First-principles data

## indium zinc oxide (amorphous, 5 In per 1 Zn), O atom (bonded to 3 In; 2.82 Å from the defect) at an O vacancy (charge +2; the missing O was bonded to 4 In; nearest metals In at 2.4 Å, In at 2.4 Å, In at 2.5 Å, In at 2.6 Å and Zn at 3.7 Å)
LAK on r2SCAN geometries results
remark: such values missed their lab check; a learned potential made the glass
quadrupole coupling C_Q of ¹⁷O: 3.86 MHz

## ordered PbZr0.5Ti0.5O3 (R3m, rhombohedral), Ir atom occupying a Ti lattice site (Ir_{Ti})
HSE06 results
distance from the Ir atom to its nearest neighbour, O (charge +5): 1.84 Å
displacement of the Ir atom from the lattice site (charge +5): 0.13 Å
distance from the Ir atom to its nearest neighbour, O (charge +3): 1.84 Å
displacement of the Ir atom from the lattice site (charge +3): 0.15 Å
distance from the Ir atom to its nearest neighbour, O (charge +2): 1.88 Å
displacement of the Ir atom from the lattice site (charge +2): 0.16 Å

## wurtzite ZnO(10-10) face after fluorination to 11.9 F atoms per nm², Cl atom (bonded to 2 Zn of the surface) of reacted SiH2Cl2 (split into ClFH2Si (with F from the slab, with no bond to the surface) and Cl (on Zn)), at a coverage of 0.75/nm²
r2SCAN ΔSCF on r2SCAN+rVV10 geometries results
remark: its lab check passed, but had no case like this; the surface is metastable, as it has a lower form; other products may be lower
core-level Cl 2p3/2 binding energy (from the vacuum level of the adsorbate-free surface, calibrated to one measured line): 205.39 eV

## zinc-blende GaAs, Ga–N complex (Ga_{As}–N_{As}), charge 0, spin 1, about Cs symmetry, nucleus: N with 4 Ga at 2.04 to 2.06 Å, part of the defect, 3.96 Å from the atom with the most spin
HSE06 results
remark: the ground state is unsure
net p spin on the atom (in its PAW sphere): -0.002 electrons